{"formula": "Sc2C (10-10) on top of SrCuAs (11-20), fit 3", "xc": "r2SCAN+rVV10", "remark": "this method failed a lab check: work of separation", "work of separation [J/m²]": 1.78}
{"formula": "CoGa (110) on top of c-BN (110)", "xc": "r2SCAN+rVV10", "remark": "this method failed a lab check: work of separation", "work of separation [J/m²]": 1.46}